First-principles data

crystal & space group & case & method & calculated band gap [eV] \\
\hline
TaMo3N4 & R-3m & at 6 GPa & PBE & 0.00 \\
Bi2Te3 (bismuth(III) telluride) & - & free-standing 2D crystal & PBE & 0.94 \\